First-principles data

- YReMn intermetallic in Imma: r²SCAN magnetization M 0.00 Bohr magnetons per atom
- H3IO2 in Cm: r2SCAN+D4 magnetization M 0.00 Bohr magnetons per atom
- K4V5O14 (potassium vanadium oxide) in C2: r2SCAN+rVV10 (remark: the magnetic order is undecided) magnetization M 0.04 Bohr magnetons per atom
- zinc-blende BeS in F-43m: HSE06 magnetization M 0.00 Bohr magnetons per atom
- Cu2GeTe3 in Cc: HSE06 magnetization M 0.00 Bohr magnetons per atom
- Sc2Mn3Ru intermetallic in P6_3/mmc: r²SCAN (remark: the magnetic order is undecided) magnetization M 0.00 Bohr magnetons per atom
- Sb2S3 in Pnn2: r²SCAN magnetization M 0.00 Bohr magnetons per atom
- LuThMn2C2 in P4222: GGA-PBE magnetization M 0.00 Bohr magnetons per atom
- Bi2O2IBr in P4/nmm: HSE06+D3 magnetization M 0.00 Bohr magnetons per atom
- Cs3RbAl4Cl16 (cesium rubidium aluminum chloride) in Pmn2_1: r²SCAN magnetization M 0.00 Bohr magnetons per atom
- CuCr4VS8 (copper chromium vanadium sulfide) in P3m1: r²SCAN magnetization M 0.00 Bohr magnetons per atom
- Ir2PdSi (iridium palladium silicide) in I4/mcm: GGA-PBE magnetization M 0.00 Bohr magnetons per atom
- CsCuWSe4 in I-4: r2SCAN+rVV10 magnetization M 0.00 Bohr magnetons per atom
- Li4Ni3W2O11 (lithium nickel tungsten oxide) in P1: r2SCAN+U (remark: the magnetic order is undecided) magnetization M 0.10 Bohr magnetons per atom
- GdCo2S (gadolinium cobalt sulfide) in P4mm: r²SCAN magnetization M 1.10 Bohr magnetons per atom
- Sc3FeAl3Si2 in P-62m: GGA-PBE magnetization M 0.00 Bohr magnetons per atom
- Pb2Ni2F15 (lead nickel fluoride) in P1: r²SCAN magnetization M 0.00 Bohr magnetons per atom
- PbYMn2O6 (lead yttrium manganese oxide) in Pmc2_1: r²SCAN magnetization M 0.70 Bohr magnetons per atom
- Sc2H (scandium hydride) in P-3m1: GGA-PBE magnetization M 0.15 Bohr magnetons per atom
- Cs2Pt intermetallic in P6_3/mmc: PBE0 magnetization M 0.00 Bohr magnetons per atom
- SrLaFe2O6 (strontium lanthanum iron oxide) in C2: r²SCAN magnetization M 0.00 Bohr magnetons per atom
- NiS2O7 in P2_1: GGA-PBE magnetization M 0.00 Bohr magnetons per atom
- GdMgIn in P63/mmc: r²SCAN (remark: the magnetic order is undecided) magnetization M 2.55 Bohr magnetons per atom
- CaNiO3 (calcium nickel oxide) in Pnma: r2SCAN+U magnetization M 0.00 Bohr magnetons per atom
- KLiPt intermetallic in P4/nmm: r²SCAN magnetization M 0.00 Bohr magnetons per atom
- CsTl4BrF4 in P2/m: GGA-PBEsol magnetization M 0.00 Bohr magnetons per atom
- B2 TlLi: GGA-PBE magnetization M 0.00 Bohr magnetons per atom
- Sm2O2Se in P-3m1: r²SCAN (remark: 4f moments left out) magnetization M 0.00 Bohr magnetons per atom
- La3ZnAlS7 in P63: HSE06 magnetization M 0.00 Bohr magnetons per atom
- Cu3Ti-type SnCu3: r²SCAN magnetization M 0.00 Bohr magnetons per atom
- Mo5As4 (molybdenum arsenide) in I4/m: r²SCAN magnetization M 0.00 Bohr magnetons per atom
- Ce2Pt2In in P4/mbm: r²SCAN magnetization M 0.35 Bohr magnetons per atom